Calculated properties

- reaction Sc(N(CH3)2)3* → Sc(CH3NCH2)(N(CH3)2)2* + H* on Sc/Si-terminated ScSi(010) (axes c < a < b): harmonic transition-state theory on rev-vdW-DF2 (remark: this method missed its lab check on barriers; the barrier may be too low, as DFT didn't follow the whole path) log10(k1/s⁻¹), forward step, T = 200 °C 5.7, log10(k1/s⁻¹), forward step, T = 300 °C 6.9, log10(k1/s⁻¹), forward step, T = 400 °C 7.7, lg(k_rev/s⁻¹) at 300 °C, site-normalised, unit coverages 1.0, log10 of the reactive sticking coefficient at 300 °C 0.0
- vitreous Si4O5N2, reaction Si-N + HCl → Si-Cl + H-N of one molecule with one Si-N bond, at the transition state, for one typical 1.73 Å Si–N bond, with the attacked Si bonded to 2 O and 2 N and the leaving N to 3 Si at 123° and 125° to the bond: r2SCAN+rVV10 (remark: a learned potential made the glass; the attacked bond doesn't fully break; a higher saddle may lie on the way) atoms-in-molecules (AIM) charge on the Si undergoing attack 3.16 e, leaving N Bader charge -2.16 e, q_Bader(Cl of the molecule) -0.63 e, net Bader charge on the transferring H 0.47 e
- interstitial H atom near the interface of In0.5Ga0.5As strained in-plane to InP(001), 3.1 Å into In0.5Ga0.5As from interface 1, bonded to 1 As in charge state +1 and to 1 Ga in charge state -1: HSE06 hybrid DFT (remark: one site in one model; this method missed its lab check) one third of the trace of the 75As hyperfine tensor A, atom with the most spin, charge state 0 394.3 MHz
- [RuO(C2O4)(H2O)3] (solvent: water), octahedral, triplet, ligand bound by 2 carboxyl O; ligand, in any protonation state: oxalate: ωB97M-V/SMD//B3LYP-D4 with 12 explicit outer waters net IAO charge on the outer-sphere waters 0.22 e
- cleavage of Hf-O in Hf(OH)3-OZr(OH)3 (cluster model for doped/mixed HfO2) by HCl, in water, 1 M pre-complexed etchant, +3 explicit H2O, new metal-ligand bond forms first: LC-ωPBE-D3(BJ)/SMD//B3LYP-D4 (remark: this method missed its lab check; includes the metal's uptake of water; the metal may hold too few waters; forms with a further bridge, which can be much lower, were left out) G(TS2) − G(separated reactants) for the Hf–O bond-breaking step at 25 °C -75.9 kJ mol⁻¹
- the reaction HCOOH* → HCO* + OH* on Ru(0001) precovered with 2.9 tmm per nm², 1.02 nm² cell, tmm: trimethylenemethane: harmonic transition-state theory on RPBE//rev-vdW-DF2 (remark: any barrier to entering the layer is left out) log10 of the reactive sticking coefficient at 300 °C, neglecting site blocking by the layer -15.9
- one Br atom on free-standing graphene with a divacancy whose 4 rim atoms are replaced by N: rev-vdW-DF2 on r2SCAN+rVV10 geometries (remark: r2SCAN+rVV10 missed the one such barrier measured; partly strain, at r2SCAN+rVV10's lattice constant) energy of the penetration transition state with respect to the isolated atom 2.23 eV, energy relative to ½ Br2 at the transition state for passing through 3.46 eV, saddle-point energy for passage through the sheet, relative to the pristine-sheet adatom 3.09 eV
- bare Si0.5Ge0.5(100), with buckled dimers (p(2×2)), Sn atom (in C6H18N3Sn; bonded to 3 N, and to Ge of the surface) of reacted Sn(NMe2)4 (split into C6H18N3Sn (on Ge and Si) and C2H6N (on Si)), coverage 0.82 per nm²: r2SCAN+rVV10 (remark: one random arrangement of the alloy; other products may be lower) length of the shortest tin–nitrogen bond 2.03 Å, length of the longest tin–nitrogen bond 2.36 Å, adsorbate–surface Sn–Ge bond length 2.66 Å, height relative to the topmost heavy atom of the surface before adsorption 1.8 Å
- Si(100)-(2×1):OH,H (1 OH + 1 H per dimer, all OH on one side of the row), reaction O-H* + ZrCp(NMe2)3 → O-Zr(C5H5)(NMe2)2* + HNMe2 (first ligand exchange), in-plane supercell area of 1.18 nm²: r2SCAN+rVV10 (remark: its k-points omit Γ, so the gap may be too wide) E_HOMO − E_vac of the slab before the reaction step -4.94 eV, position of the initial slab's lowest empty electronic state relative to E_vac -3.39 eV, highest occupied orbital energy E_HOMO of the reacted slab (vacuum level at zero, any gaseous product desorbed) -4.46 eV, post-reaction slab LUMO (vs. vacuum, any volatile product removed) -2.93 eV
- V_C near the interface of SiO2 on the polar faces of 4H-SiC, model 3, in 4H-SiC, 0.7 Å from interface 2 on the C face (000-1) facing SiO2, bonded to 4 Si: HISS (remark: one site in one model; the defect moves or rebonds away from this site; includes a wider rearrangement of the stack; the same calculation in HSE06 missed its lab check) effective correlation energy U (negative for negative-U behavior), charge state 0 6.37 eV, effective correlation energy U (negative for negative-U behavior), charge state -1 -2.47 eV
- reaction HfCp2(NH)Cl2* → HfCp2(NH)Cl* + Cl* on Hf/N-terminated HfN(100): RPBE//rev-vdW-DF2 (remark: this method puts whole depositions too far uphill) reaction energy for separately adsorbed reactants and products -0.46 eV
- the transition state of the gas-phase reaction Ru(cyclo[CHCHCHCHN])(EtCp) + Si(OH)3(Si(OH)3) → Ru(cyclo[CHCHCHCHN])(Si(OH)3) + Si(OH)3(cyclo[C(CH2CH3)CHCHCHCH]), singlet path, step 1 of 2; second reactant: a molecular model of an oxygen vacancy, which is an Si-Si bond; surface modeled: silica: ωB97X-D3(BJ) absolute value of the imaginary frequency 188 cm-1, bond length d_Ru–Si of the additional bond between the two reacting species 2.94 Å, Mayer bond order of the additional Ru–Si bond between the two reactants 0.25, q_Hirshfeld (first reactant fragment) 0.21 e